First-principles data

compound & space group & method & heat of formation [eV per atom] \\
\hline
NaIrS2 & R-3m & RPA@r2SCAN & -0.89 \\